Si-I, pair made of indium at a substitutional site and gold at a substitutional site (In_{Si}–Au_{Si}), charge +1, spin 1/2, about Cs symmetry
functional: PBEsol on HSE06 geometries
N↑ − N↓ summed over all Au atoms: 0.11 electrons
N↑ − N↓ summed over all In atoms: 0.02 electrons
N↑ − N↓ summed over all Si atoms: 0.88 electrons